Computed values

According to HSE06 on r2SCAN geometries, α-Ga2O3 (R-3c) with Zr on 3.12% of the Ga sites (1.3×10²¹ cm⁻³) (periodic array of neutral dopants, at the undoped r2SCAN lattice, no spin-orbit coupling) (remark: not checked against measurements) has a number of free electrons per dopant of 1 and a theoretical band gap of the undoped host of 4.616 eV.
At the TASK on r2SCAN geometries level, S-doped GaP (F-43m, 6.25% of P sites substituted, 1.5×10²¹ cm⁻³) (periodic array of neutral dopants, at the undoped r2SCAN lattice, no spin-orbit coupling) (remark: not checked against measurements) shows a number of free electrons per dopant of 1.